a-In-Ga-O (cation ratio In:Ga = 1:5), O atom (neighbours Ga at 1.89 Å (which has 4 O), Ga at 1.95 Å (5 O), Ga at 2.13 Å (5 O), In at 2.64 Å (6 O); 1.8 Å from the defect) at an O vacancy (charge +2; the missing O was bonded to 3 Ga; nearest metals Ga at 1.9 Å, Ga at 1.9 Å, Ga at 2.0 Å, Ga at 3.5 Å and Ga at 3.6 Å)
functional: r²SCAN with half a core hole
remark: such values missed their lab check; a learned potential made the glass
O K-edge NEXAFS onset shift referenced to the same atom without the defect: 0.00 eV
O K-edge NEXAFS centroid shift referenced to the same atom without the defect: -0.58 eV

In-Ga-Zn oxide (amorphous, 1:4:1 metal atomic ratio), O atom (neighbours Ga at 1.82 Å (which has 3 O), Ga at 1.84 Å (4 O); 2.78 Å from the defect) at an O vacancy (charge 0; the missing O was bonded to 1 In and 2 Ga; nearest metals Ga at 1.6 Å, Ga at 1.7 Å, In at 2.0 Å, Ga at 3.0 Å and Ga at 3.3 Å)
functional: LAK with a full core hole on r²SCAN geometries
remark: such values missed their lab check; a learned potential made the glass
O K-edge NEXAFS onset shift referenced to the same atom without the defect: -0.76 eV
O K-edge NEXAFS centroid shift referenced to the same atom without the defect: 0.12 eV

amorphous InGaZnO4 (cooled at 3 K/ps), O atom (neighbours Zn at 1.88 Å (which has 4 O), Zn at 1.93 Å (4 O), Zn at 2.11 Å (4 O), In at 2.13 Å (3 O); 2.5 Å from the defect) at an O vacancy (charge 0; the missing O was bonded to 2 In and 2 Zn; nearest metals In at 1.9 Å, In at 1.9 Å, Zn at 2.2 Å, Zn at 2.3 Å and Ga at 3.4 Å)
functional: r²SCAN with a full core hole
remark: such values missed their lab check; a learned potential made the glass
O K-edge NEXAFS onset shift referenced to the same atom without the defect: -0.25 eV
O K-edge NEXAFS centroid shift referenced to the same atom without the defect: -0.04 eV

In-Ga-Zn oxide (amorphous, 2:2:1 metal atomic ratio), O atom (of a hydroxyl; neighbours In at 2.32 Å (which has 6 O), In at 2.34 Å (5 O), In at 2.35 Å (6 O); H at 0.989 Å; 0.99 Å from the defect) at interstitial H (charge +1; as a hydroxyl; nearest metals In at 2.7 Å, Zn at 2.9 Å, In at 3.0 Å, Zn at 3.0 Å and In at 3.0 Å)
functional: LAK with a full core hole on r²SCAN geometries
remark: such values missed their lab check; a learned potential made the glass; includes a lasting rearrangement of the glass
O K-edge NEXAFS onset shift referenced to the same atom without the defect: 1.40 eV
O K-edge NEXAFS centroid shift referenced to the same atom without the defect: 1.05 eV

a-Ga-Zn-O (cation ratio Ga:Zn = 1:5), O atom (neighbours Zn at 1.87 Å (which has 4 O), Ga at 1.87 Å (3 O), Zn at 1.91 Å (4 O); 2.42 Å from the defect) at an O vacancy (charge 0; the missing O was bonded to 1 Ga and 3 Zn; nearest metals Ga at 1.5 Å, Zn at 1.6 Å, Zn at 2.7 Å, Zn at 2.8 Å and Zn at 3.1 Å)
functional: r²SCAN with a full core hole
remark: such values missed their lab check; a learned potential made the glass
O K-edge NEXAFS onset shift referenced to the same atom without the defect: -0.51 eV
O K-edge NEXAFS centroid shift referenced to the same atom without the defect: 0.34 eV

amorphous-phase Ga2O3, O atom (neighbours Ga at 1.88 Å (which has 5 O), Ga at 1.89 Å (4 O), Ga at 1.95 Å (4 O); 2.91 Å from the defect) at an O vacancy (charge 0; the missing O was bonded to 3 Ga; nearest metals Ga at 2.1 Å, Ga at 2.1 Å, Ga at 2.3 Å, Ga at 3.0 Å and Ga at 3.2 Å)
functional: r²SCAN with half a core hole
remark: such values missed their lab check; a learned potential made the glass
O K-edge NEXAFS onset shift referenced to the same atom without the defect: -0.52 eV
O K-edge NEXAFS centroid shift referenced to the same atom without the defect: -0.19 eV

a-Ga-Zn-O (cation ratio Ga:Zn = 1:2), O atom (neighbours Zn at 1.92 Å (which has 4 O), Zn at 1.93 Å (4 O), Zn at 2.02 Å (3 O), Zn at 2.06 Å (5 O); 3.53 Å from the defect) at an O vacancy (charge 0; the missing O was bonded to 1 Ga and 3 Zn; nearest metals Zn at 1.7 Å, Zn at 1.8 Å, Zn at 1.9 Å, Ga at 3.0 Å and Zn at 3.2 Å)
functional: r²SCAN with half a core hole
remark: such values missed their lab check; a learned potential made the glass; includes a lasting rearrangement of the glass
O K-edge NEXAFS onset shift referenced to the same atom without the defect: -0.16 eV
O K-edge NEXAFS centroid shift referenced to the same atom without the defect: 0.08 eV

amorphous Ga-Zn oxide (Ga:Zn = 5:1), O atom (neighbours Ga at 1.86 Å (which has 4 O), Ga at 1.86 Å (4 O), Ga at 1.97 Å (4 O); 2.4 Å from the defect) at an O vacancy (charge 0; the missing O was bonded to 3 Ga; nearest metals Ga at 1.4 Å, Ga at 1.6 Å, Ga at 2.0 Å, Ga at 2.8 Å and Zn at 3.1 Å)
functional: r²SCAN with half a core hole
remark: such values missed their lab check; a learned potential made the glass
O K-edge NEXAFS onset shift referenced to the same atom without the defect: -0.48 eV
O K-edge NEXAFS centroid shift referenced to the same atom without the defect: -0.26 eV